## amorphous indium gallium oxide with an atomic In:Ga ratio of 3:1, O atom (bonded to 2 In and 1 Ga at 1.81 to 2.16 Å), no defects, quench #7
LAK on r2SCAN geometries results
remark: such values missed their lab check; a learned potential made the glass
C_Q (e²qQ/h) of ¹⁷O: 5.24 MHz

## amorphous In-Ga-Zn oxide (In:Ga:Zn = 3:1:1), O atom (bonded to 1 In, 1 Ga and 1 Zn at 1.92 to 2.06 Å), defect-free, quenched sample 7
r2SCAN with semicore states results
remark: such values missed their lab check; a learned potential made the glass
C_Q (e²qQ/h) of ¹⁷O: 4.17 MHz

## amorphous In-Ga-Zn-O (In:Ga:Zn = 2:3:1), O atom (bonded to 2 In and 1 Ga at 1.86 to 2.14 Å) (the highest in coupling of 3 such), no defects, quench #3
LAK on r2SCAN geometries results
remark: such values missed their lab check; a learned potential made the glass
C_Q (e²qQ/h) of ¹⁷O: 4.67 MHz

## amorphous Ga-Zn oxide (Ga:Zn = 1:2), O atom (bonded to 1 Ga and 3 Zn; 2.46 Å from the defect) at an O vacancy (charge 0; the missing O was bonded to 1 Ga and 2 Zn; nearest metals Ga at 1.5 Å, Zn at 1.5 Å, Zn at 1.9 Å, Ga at 3.0 Å and Zn at 3.3 Å)
HSE06 on r2SCAN geometries results
remark: such values missed their lab check; a learned potential made the glass
C_Q (e²qQ/h) of ¹⁷O: -3.12 MHz

## amorphous In-Ga oxide (In:Ga = 2:1), O atom (bonded to 3 In and 1 Ga; 3.64 Å from the defect) at interstitial H (charge -1; as a hydroxyl; nearest metals In at 2.5 Å, In at 2.7 Å, In at 2.7 Å, In at 2.7 Å and In at 2.8 Å)
HSE06 on r2SCAN geometries results
remark: such values missed their lab check; a learned potential made the glass; metals trap two of the electrons, and in HSE06 such forms are almost never as stable as charge +1; includes a lasting rearrangement of the glass; the sign means little, as η is near 1
C_Q (e²qQ/h) of ¹⁷O: -2.89 MHz

## amorphous indium zinc oxide with an atomic In:Zn ratio of 1:1, O atom (bonded to 2 In and 2 Zn; 2.89 Å from the defect) at an O vacancy (charge 0; the missing O was bonded to 1 In and 2 Zn; nearest metals Zn at 1.4 Å, Zn at 1.7 Å, In at 1.9 Å, Zn at 3.4 Å and Zn at 3.5 Å)
r²SCAN results
remark: such values missed their lab check; a learned potential made the glass; the sign means little, as η is near 1
C_Q (e²qQ/h) of ¹⁷O: 1.13 MHz
quadrupole asymmetry parameter η: 0.92

## amorphous In-Ga-Zn-O (In:Ga:Zn = 10:1:1), O atom (bonded to 3 In and 1 Zn at 2.10 to 2.20 Å), no defects, quench #7
r2SCAN with semicore states results
remark: such values missed their lab check; a learned potential made the glass
C_Q (e²qQ/h) of ¹⁷O: 3.19 MHz

## amorphous gallium zinc oxide with an atomic Ga:Zn ratio of 2:1, O atom (bonded to 2 Ga and 2 Zn; 3.11 Å from the defect) at interstitial H (charge +1; as a hydroxyl; nearest metals Ga at 2.3 Å, Zn at 2.4 Å, Ga at 2.5 Å, Ga at 2.5 Å and Zn at 2.6 Å)
HSE06 on r2SCAN geometries results
remark: such values missed their lab check; a learned potential made the glass
C_Q (e²qQ/h) of ¹⁷O: 2.15 MHz

## amorphous In-Ga-Zn-O (In:Ga:Zn = 1:2:1), O atom (bonded to 2 In and 2 Ga; 2.67 Å from the defect) at interstitial H (charge -1; as a hydroxyl; nearest metals In at 2.6 Å, In at 2.6 Å, Ga at 2.7 Å, Ga at 2.8 Å and Ga at 3.0 Å)
r²SCAN results
remark: such values missed their lab check; a learned potential made the glass; metals trap two of the electrons, and in HSE06 such forms are almost never as stable as charge +1; includes a lasting rearrangement of the glass
C_Q (e²qQ/h) of ¹⁷O: -3.96 MHz
quadrupole asymmetry parameter η: 0.89

## amorphous indium gallium oxide with an atomic In:Ga ratio of 1:1, O atom (bonded to 2 In and 2 Ga; 3.76 Å from the defect) at interstitial H (charge -1; as a hydroxyl; nearest metals Ga at 2.4 Å, In at 2.7 Å, In at 2.8 Å, Ga at 3.0 Å and Ga at 3.1 Å)
r²SCAN results
remark: such values missed their lab check; a learned potential made the glass; it may ionize in a larger cell; metals trap two of the electrons, and in HSE06 such forms are almost never as stable as charge +1
C_Q (e²qQ/h) of ¹⁷O: 2.48 MHz
quadrupole asymmetry parameter η: 0.79

## amorphous indium gallium oxide with an atomic In:Ga ratio of 1:2, O atom (bonded to 3 Ga; 2.51 Å from the defect) at an O vacancy with one H 3.6 Å away (charge -1; as H on metal; the missing O was bonded to 1 In and 2 Ga; the metals nearest to the vacant site are In at 1.5 Å, Ga at 1.7 Å, In at 2.5 Å, Ga at 3.0 Å and Ga at 3.3 Å)
HSE06 on r2SCAN geometries results
remark: such values missed their lab check; a learned potential made the glass; metals trap two of the electrons, and in HSE06 such forms are almost never as stable as charge +1
C_Q (e²qQ/h) of ¹⁷O: 4.98 MHz

## amorphous indium zinc oxide with an atomic In:Zn ratio of 2:1, O atom (bonded to 3 In and 1 Zn at 1.95 to 2.33 Å), no defects, quench #6
r2SCAN with semicore states results
remark: such values missed their lab check; a learned potential made the glass
C_Q (e²qQ/h) of ¹⁷O: 1.35 MHz

## amorphous In-Ga-Zn-O (In:Ga:Zn = 1:4:1), O atom (bonded to 1 In and 2 Ga; 3.07 Å from the defect) at interstitial H (charge -1; as a hydroxyl; nearest metals Zn at 2.4 Å, Ga at 2.5 Å, In at 2.6 Å, Zn at 2.7 Å and Zn at 2.7 Å)
r²SCAN results
remark: such values missed their lab check; a learned potential made the glass; it may ionize in a larger cell; metals trap two of the electrons, and in HSE06 such forms are almost never as stable as charge +1
C_Q (e²qQ/h) of ¹⁷O: 5.60 MHz
quadrupole asymmetry parameter η: 0.22

## amorphous In-Ga-Zn-O (In:Ga:Zn = 3:2:1), O atom (bonded to 1 In and 2 Ga; 2.81 Å from the defect) at an O vacancy with one H 2.8 Å away (charge -1; as H on metal; the missing O was bonded to 4 In; the metals nearest to the vacant site are In at 1.7 Å, In at 2.0 Å, In at 2.2 Å, In at 2.4 Å and Ga at 3.4 Å)
r²SCAN results
remark: such values missed their lab check; a learned potential made the glass; it may ionize in a larger cell; metals trap two of the electrons, and in HSE06 such forms are almost never as stable as charge +1
C_Q (e²qQ/h) of ¹⁷O: 4.91 MHz
quadrupole asymmetry parameter η: 0.51

## amorphous gallium zinc oxide with an atomic Ga:Zn ratio of 1:1, O atom (bonded to 1 Ga and 2 Zn; 2.99 Å from the defect) at interstitial H (charge -1; as a hydroxyl; nearest metals Ga at 2.3 Å, Zn at 2.4 Å, Zn at 2.6 Å, Zn at 2.7 Å and Zn at 2.9 Å)
LAK on r2SCAN geometries results
remark: such values missed their lab check; a learned potential made the glass; metals trap two of the electrons; the sign means little, as η is near 1
C_Q (e²qQ/h) of ¹⁷O: -3.93 MHz

## amorphous Ga2O3, O atom (bonded to 3 Ga at 1.82 to 1.94 Å), defect-free, quenched sample 7
r2SCAN with semicore states results
remark: such values missed their lab check; a learned potential made the glass
C_Q (e²qQ/h) of ¹⁷O: 5.30 MHz

## amorphous Ga-Zn oxide (Ga:Zn = 1:5), O atom (bonded to 4 Zn at 1.94 to 2.01 Å), defect-free, quenched sample 5
r2SCAN with semicore states results
remark: such values missed their lab check; a learned potential made the glass
C_Q (e²qQ/h) of ¹⁷O: 3.28 MHz

## amorphous indium zinc oxide with an atomic In:Zn ratio of 1:2, O atom (bonded to 2 In and 2 Zn at 1.99 to 2.26 Å), no defects, quench #5
r2SCAN with semicore states results
remark: such values missed their lab check; a learned potential made the glass
C_Q (e²qQ/h) of ¹⁷O: -1.55 MHz

## amorphous indium zinc oxide with an atomic In:Zn ratio of 1:5, O atom (bonded to 1 In and 4 Zn; 3.97 Å from the defect) at interstitial H (charge +1; as a hydroxyl; nearest metals Zn at 2.2 Å, Zn at 2.4 Å, Zn at 2.5 Å, Zn at 2.6 Å and Zn at 3.0 Å)
HSE06 on r2SCAN geometries results
remark: such values missed their lab check; a learned potential made the glass; includes a lasting rearrangement of the glass
C_Q (e²qQ/h) of ¹⁷O: -2.28 MHz

## amorphous In-Ga-Zn oxide (In:Ga:Zn = 2:1:2), O atom (bonded to 2 In, 1 Ga and 1 Zn; 2.82 Å from the defect) at an O vacancy (charge +2; the missing O was bonded to 2 In, 1 Ga and 1 Zn; nearest metals Ga at 1.6 Å, Zn at 2.1 Å, In at 2.6 Å, In at 2.8 Å and Zn at 3.4 Å)
LAK on r2SCAN geometries results
remark: such values missed their lab check; a learned potential made the glass
C_Q (e²qQ/h) of ¹⁷O: -2.53 MHz

## amorphous In-Ga-Zn-O (In:Ga:Zn = 1:3:2), O atom (bonded to 2 Ga and 1 Zn; 4.00 Å from the defect) at interstitial H (charge -1; as H on metal; nearest metals Zn at 1.6 Å, Ga at 1.9 Å, Ga at 2.7 Å, Zn at 2.7 Å and Zn at 3.6 Å)
LAK on r2SCAN geometries results
remark: such values missed their lab check; a learned potential made the glass; usually not the lowest form at this charge
C_Q (e²qQ/h) of ¹⁷O: 5.55 MHz

## a-InGaZnO4 model prepared by cooling at 3 K/ps, O atom (bonded to 2 In and 1 Zn; 3.20 Å from the defect) at interstitial H (charge +1; as a hydroxyl; nearest metals Ga at 2.3 Å, Ga at 2.6 Å, In at 2.8 Å, Zn at 2.9 Å and In at 3.0 Å)
r²SCAN results
remark: such values missed their lab check; a learned potential made the glass; includes a lasting rearrangement of the glass
C_Q (e²qQ/h) of ¹⁷O: 5.19 MHz
quadrupole asymmetry parameter η: 0.22

## amorphous In-Ga-Zn oxide (In:Ga:Zn = 2:1:3), O atom (bonded to 2 In, 1 Ga and 1 Zn; 3.80 Å from the defect) at interstitial H (charge +1; as a hydroxyl; nearest metals In at 2.5 Å, In at 2.7 Å, In at 2.8 Å, Zn at 2.9 Å and Zn at 3.1 Å)
HSE06 on r2SCAN geometries results
remark: such values missed their lab check; a learned potential made the glass
C_Q (e²qQ/h) of ¹⁷O: -1.62 MHz

## amorphous In-Ga-Zn-O (In:Ga:Zn = 4:1:1), O atom (bonded to 4 In at 2.08 to 2.32 Å), no defects, quench #6
r2SCAN with semicore states results
remark: such values missed their lab check; a learned potential made the glass
C_Q (e²qQ/h) of ¹⁷O: 2.23 MHz